GGA-PBE predicts that Si₂GeC in #40 has a mean distance from C to its 4 nearest neighbours of 1.982 Å.
GGA-PBE predicts that CSi₅ in #12 has a mean distance from C to its 4 nearest neighbours of 2.018 Å.
GGA-PBE predicts that SiC (silicon carbide) in #6 has a mean distance from C to its 4 nearest neighbours of 1.851 Å.
GGA-PBE gives Sn₃SiGe₂C₂ in #35 a mean distance from C to its 4 nearest neighbours of 2.189 Å.
GGA-PBEsol gives SnSi₅C₆ in #6 a mean distance from C to its 4 nearest neighbours of 1.939 Å.
r²SCAN gives SnCSi₂₂ in #38 a mean distance from C to its 4 nearest neighbours of 1.997 Å.
GGA-PBE gives Sn₂Si₂GeC₃ in #42 a mean distance from C to its 4 nearest neighbours of 2.108 Å.
GGA-PBEsol predicts that PbSiGeC in #24 has a mean distance from C to its 4 nearest neighbours of 2.130 Å.